{"compound": "Cs2TlCd2F7", "space_group": "I4/mmm", "method": "r²SCAN", "average electron effective mass [m0]": 0.61}
{"compound": "NaPbCrCl6", "space_group": "P-31c", "method": "r2SCAN+U+rVV10 shifted to the HSE06 gap", "direct absorption onset at α = 1 μm⁻¹ [eV]": 3.31, "calculated optical absorption onset relative to E_g [eV]": 0.06, "direct absorption onset at α = 10 μm⁻¹ [eV]": 4.83, "direct-transition absorption coefficient α(589 nm) [per μm]": 0.00, "ideal solar cell efficiency for a 0.5 μm thick absorber with direct absorption only [%]": 1.5}